Computed values

Sr2Au4Ga3Ge [C222] was studied in DFT (LDA), where its density of states within about 0.4 eV of the Fermi energy equals 0.416 states/eV per atom. Within r2SCAN+D3(BJ)-ATM, the neutral V_Ge defect (site 1 of 7) in Sn₇Ge₇Si₂ [P3m1, No. 156] (pure-element reservoirs, 48-atom supercell) (remark: doubtful) is found to have a ΔEf of 2.05 eV. The (001) facet of RbBS₃ [P2₁/c, No. 14] (thickness t = 11.2 Å) was studied in DFT (PBEsol), where its surface energy γ equals 0.38 J m⁻². Ga substituting for Sn in SnGeSi2O8 [P2/m] (1 in 4) was studied in DFT (r2SCAN), where its lattice parameter a equals 4.370 Å, its unit-cell parameter b equals 2.835 Å, its lattice constant c equals 8.787 Å, its average distance from the impurity site to the 6 nearest atoms equals 1.959 Å and its volume change per atom equals -1.104 %. Within DFT (PBEsol), CaMgYZn [F4̄3m, No. 216] is found to have a density of states within about 0.2 eV of the Fermi energy of 0.758 states/eV per atom, an average Fermi velocity of 4.036 10⁵ m/s, a Hill-averaged shear modulus GH of 24.34 GPa, a Young's modulus E in the Hill approximation of 61.12 GPa, an elastic tensor component C11 of 59.94 GPa and an elastic tensor component C12 of 32.59 GPa. Mo5Cr3N8 [Pmm2] was studied in PBEsol+DMFT, where its maximum dynamically screened moment of a d shell in the paramagnetic state equals 0.509 Bohr magnetons and its maximum instantaneous local moment of a d shell equals 1.946 Bohr magnetons. Cd2Hg2ZnS5 [I-4m2] was studied in r2SCAN-L, where its effective mass of electrons equals 0.10 mₑ. The neutral Nᵢ defect in AlB₃N₄ [P4̄3m, No. 215] (periodic cell with 32 atoms) was studied in hybrid DFT (HSE06), where its calculated width of the largest electronic gap close to EF equals 1.900 eV, its calculated E_gap (HOMO-LUMO) equals 1.292 eV, its total spin moment ms of the cell equals 1 Bohr magnetons and its largest atomic spin magnetic moment equals 0.353 Bohr magnetons. Within hybrid DFT (HSE06), the (100) facet of Sr₂SnSb₂ [P4/mbm, No. 127] (thickness t = 16.4 Å) (remark: doubtful) is found to have a density of states within about 0.2 eV of the Fermi energy of 0.217 states/eV per atom. Within DFT (PBEsol), CaLaAuZn [F4̄3m, No. 216] (remark: without LO-TO splitting) is found to have a top zone-centre optical mode of 173 1/cm. The (101̄0) facet of URhIn [P6̄2m, No. 189] (thickness t = 6.2 Å) was studied in PBEsol+SOC (remark: doubtful: differences from other cells or methods may come from unequal k-meshes, smearings or other settings), where its surface energy γ equals 1.59 J m⁻². A neutral C interstitial in La3N2S [P-3m1] (24-atom cell, from the pure elements) was studied in AM05 (remark: doubtful: it includes the strain energy of another functional's geometry), where its ΔEf equals 0.84 eV.